{"compound": "Au", "space_group": "Fm-3m, #225", "system": "Zr solute atom at an Au lattice site, coherent TB on (111),", "method": "r2SCAN (VASP)", "remark": "this method missed its lab check", "change in the fault energy per 1% of sites (estimated for a dilute random solution) [mJ/m²]": 1.2}